DFT results

Si: the Si(001) surface with 2 P and 2 H added, structure e972ed / PBEsol / total energy change from the initial state 0.26 eV